Task: estimate the DFT-r2SCAN result for Y3Pt3In2Sn (Amm2).
Answer: mean interband ε2 from 800 to 2500 nm 18

Q: What does r2SCAN+rVV10 give for O2F (Cm)?
A: The volume is 13.1 Å³/atom.

Q: What does DFT-r2SCAN give for V5Al2C3 (R-3m)?
A: The mean Bader charge (V) is 1.14 e, the mean Bader charge (Al) is -0.26 e and the mean Bader charge (C) is -1.72 e.

Q: What does r2SCAN+rVV10 give for CsCu2Mn3Te6 (C2/m)?
A: The formation energy is -0.52 eV/atom.

Q: What does DFT-r2SCAN give for Ca2NbIr4Ge3 (P-4m2)?
A: The shear modulus is 51.7 GPa, the Young's modulus is 139 GPa, the Poisson ratio is 0.34, the density is 10.5 g/cm³, the hydrostatic bulk modulus is 146 GPa and the universal anisotropy index is 0.60.

Task: estimate the DFT-r2SCAN result for SrCaCuSi3 (Fmmm).
Answer: resistivity times mean free path along worst axis 113 ×10⁻¹⁶ Ω m²

Q: What does DFT-r2SCAN give for Ta3C2 (P-3m1)?
A: The states at Fermi level with spin-orbit coupling is 0.49 per eV per atom and the cohesive energy with spin-orbit coupling is 8.17 eV/atom.

Q: What does DFT-HSE06 give for KBiSnS3 (P21/m)?
A: The calculated band gap is 1.89 eV.